Computed values

We ran PBEsol on HSE06 geometries on C replacing O neighboring Si replacing Zr in monoclinic ZrO₂ (charge +1, spin 1/2, on the O site with 4 Zr at a mean 2.21 Å, about C1 symmetry, nucleus: Zr with 7 O at 2.02 to 2.41 Å, 3.39 Å from the atom with the most spin) (remark: this charge is never the stable one) and found that its e²qQ/h (⁹¹Zr) is -38.0 MHz and its N↑ − N↓ in the atom's Voronoi cell is 0.009 electrons. When Si replacing Hf neighboring interstitial O in HfZrO₄ (#7) (polar orthorhombic phase, Hf and Zr in alternate (001) planes, charge +1, spin 1/2, about C1 symmetry, nucleus: Zr with 7 O at 2.03 to 2.31 Å, 2.91 Å from the atom with the most spin) is calculated with PBEsol on HSE06 geometries (remark: this charge is never the stable one), the e²qQ/h (⁹¹Zr) is -42.3 MHz and the N↑ − N↓ in the atom's Voronoi cell is 0.002 electrons.